Computed values

At the r²SCAN+rVV10 level, ZnSnSb2 (zinc tin antimonide) in P-4m2, #115 shows an atomic volume of 31 Å^3/atom.

At the r²SCAN level, Ca2Cu3Si (calcium copper silicide) in Cm, #8 shows an atomic volume of 18 Å^3/atom.